DFT results

Ge5Si3 (Amm2) / HSE / calculated widest gap near the Fermi level: 0.845 eV / calculated gap between filled and empty levels: 0.845 eV
RbSb (P2_12_12_1), Sn substitutional on Sb (7-fold site), 1 in 16 / GGA-PBEsol (remark: doubtful: the moment doesn't fit the electron count, so bands are partly filled on this k-mesh) / calculated widest gap near the Fermi level: 0.346 eV / calculated gap between filled and empty levels: 0.000 eV; vs observed: undoped RbSb (P212121): band gap = 0.88 eV
BeCd4SSe4 (R3m), neutral H interstitial, 40-atom cell / PBEsol+D3 / calculated widest gap near the Fermi level: 0.641 eV / calculated gap between filled and empty levels: 0.000 eV
InGa2Al4P7 (Imm2) / r²SCAN / calculated widest gap near the Fermi level: 1.758 eV / calculated gap between filled and empty levels: 1.758 eV
AsS2Sb2 (C2/m) / HISS / calculated widest gap near the Fermi level: 0.841 eV / calculated gap between filled and empty levels: 0.841 eV
CdTe2Zn (C2), In substitutional on Cd (site 2 of 3), 1 in 9 / GGA-PBEsol / calculated widest gap near the Fermi level: 0.686 eV / calculated gap between filled and empty levels: 0.000 eV
MgNb2O8Ti (C2), neutral O monovacancy (site 4 of 4), 24-atom cell / DD-r2SCANH / calculated widest gap near the Fermi level: 2.893 eV / calculated gap between filled and empty levels: 1.329 eV
AuBr4Cl2CuRb2 (I4/mmm), Te substitutional on Br, 1 in 12 / HSE / calculated widest gap near the Fermi level: 1.373 eV / calculated gap between filled and empty levels: 0.870 eV / net spin moment of the cell: 1 μB / largest spin moment on one atom: 0.489 μB